Simulation summary

Mo(110) (clean) vs. a-SiO2 (4.1 OH nm⁻²), initial uptake of MoCl5 after the inhibitor 1-octanethiol (100 Pa; a layer with a one-molecule gap in each cell wherever it stays), precursor partial pressure 10 Pa
functional: transition-state theory on r²SCAN+rVV10 (no better than guessing on published processes)
remark: this method missed its lab check on sticking probabilities; first steps on ideal surfaces, not a film's selectivity; one patch of a glass that a learned potential made; the limits are for a further step that takes 1 s or no time; the slab has a lower form; this approach missed its lab check on selectivity; uptake on Mo(110) is rough; uptake on SiO2 may be too low
log10 uptake-rate ratio, Mo(110) over SiO2, at 250 °C (lower bound): -0.3
upper limit of log10 of the uptake rate on Mo(110) over that on SiO2 at 250 °C: 1.0